Computed values

grain-boundary Ag in fcc Cu (Σ17 symmetric tilt, (410) plane, [001] axis), one impurity atom per 0.79 nm²
functional: r2SCAN meta-GGA
remark: not checked against measurements
solute segregation energy at the fracture surface, lowest-energy site of both surfaces, relative to a substitutional site in bulk Cu (negative means attraction to the surface): -0.86 eV